{"formula": "LaCr3O6 (lanthanum chromium oxide)", "sg": "Cmcm", "case": "temperature: 600", "xc": "r²SCAN+U", "remark": "without scattering by spins", "maximum directional κL at 600 K from the r2SCAN+U phonon Boltzmann transport equation [W/m·K]": 12.57, "average lattice thermal conductivity of the isotopically pure crystal at 600 K (BTE, r2SCAN+U) [W/m·K]": 9.87, "a-axis lattice thermal conductivity κ_lat at 600 K (r2SCAN+U, phonon BTE) [W/m·K]": 10.61, "lattice thermal conductivity along the b axis at 600 K (BTE, r2SCAN+U) [W/m·K]": 12.57, "r²SCAN+U Boltzmann transport lattice thermal conductivity κ_lat along [001] at 600 K [W/m·K]": 6.22}
{"formula": "Mg2Cr3VO8", "sg": "R-3m", "case": "temperature: 600", "xc": "r²SCAN+U", "remark": "without scattering by spins", "maximum directional κL at 600 K from the r2SCAN+U phonon Boltzmann transport equation [W/m·K]": 17.38, "average lattice thermal conductivity of the isotopically pure crystal at 600 K (BTE, r2SCAN+U) [W/m·K]": 16.78, "a-axis lattice thermal conductivity κ_lat at 600 K (r2SCAN+U, phonon BTE) [W/m·K]": 17.01, "lattice thermal conductivity along the b axis at 600 K (BTE, r2SCAN+U) [W/m·K]": 17.38, "r²SCAN+U Boltzmann transport lattice thermal conductivity κ_lat along [001] at 600 K [W/m·K]": 15.47}
{"formula": "BaCr2Si2O7", "sg": "Pnma", "case": "temperature: 600", "xc": "r²SCAN+U", "remark": "without scattering by spins", "maximum directional κL at 600 K from the r2SCAN+U phonon Boltzmann transport equation [W/m·K]": 2.04, "average lattice thermal conductivity of the isotopically pure crystal at 600 K (BTE, r2SCAN+U) [W/m·K]": 1.64, "a-axis lattice thermal conductivity κ_lat at 600 K (r2SCAN+U, phonon BTE) [W/m·K]": 1.12, "lattice thermal conductivity along the b axis at 600 K (BTE, r2SCAN+U) [W/m·K]": 2.04, "r²SCAN+U Boltzmann transport lattice thermal conductivity κ_lat along [001] at 600 K [W/m·K]": 1.71}
{"formula": "AlCrO3 (aluminum chromium oxide)", "sg": "R3c", "case": "temperature: 600", "xc": "r²SCAN+U", "remark": "without scattering by spins", "maximum directional κL at 600 K from the r2SCAN+U phonon Boltzmann transport equation [W/m·K]": 14.56, "average lattice thermal conductivity of the isotopically pure crystal at 600 K (BTE, r2SCAN+U) [W/m·K]": 13.73, "a-axis lattice thermal conductivity κ_lat at 600 K (r2SCAN+U, phonon BTE) [W/m·K]": 13.25, "lattice thermal conductivity along the b axis at 600 K (BTE, r2SCAN+U) [W/m·K]": 13.25, "r²SCAN+U Boltzmann transport lattice thermal conductivity κ_lat along [001] at 600 K [W/m·K]": 14.56}